compound  case  theory  remark  shortest bond length Hf-O [Å]  longest bond length Hf-O [Å]  shortest bond length Hf-F [Å]  longest bond length Hf-F [Å]  bond length Hf-N (to the adsorbate) [Å]
surface-fluorinated (-111)-oriented monoclinic HfO2 (fluorine areal density 18.3 nm⁻²)  surface Hf atom (bonded to 3 O and 3 F, and to N of the adsorbate; 2.2 Å below the adsorbate-free surface's top heavy atom) beside intact adsorbed aniline, coverage 0.76 per nm²  r2SCAN+rVV10  the surface is metastable, as it has a lower form; a bond of the surface opens  1.96  2.13  2.04  2.21  2.36